{"compound": "WSiC2(11-20) surface", "space_group": "P6_3mc", "system": "6.2 Å film", "method": "DFT-PBE", "density of states within about 0.2 eV of the Fermi energy [states/eV per atom]": 0.385}
{"compound": "Li2AgPb(110) surface", "space_group": "F-43m", "system": "4.7 Å film", "method": "DFT (LDA)", "density of states within about 0.2 eV of the Fermi energy [states/eV per atom]": 0.448}
{"compound": "TiGeSi", "space_group": "F222", "system": "(110) surface, 4.3 Å film", "method": "DFT-PBEsol", "remark": "doubtful", "density of states within about 0.2 eV of the Fermi energy [states/eV per atom]": 0.472}
{"compound": "β-NiMn(110) surface", "system": "4.1 Å film", "method": "vdW-DF-cx", "density of states within about 0.2 eV of the Fermi energy [states/eV per atom]": 0.652, "degree of spin polarisation around E_F [%]": -19.45, "highest spin magnetic moment among all atomic sites [μ_B]": 3.722}